According to SevenNet-l3i5 (machine-learned potential), La2Ir3Ni [R-3m, no. 166] has a bulk modulus K of 149 GPa.

At the HSE06 level, Ga3AlP2SbAs [P1, no. 1] shows a conduction-band effective mass of 0.16 m_0.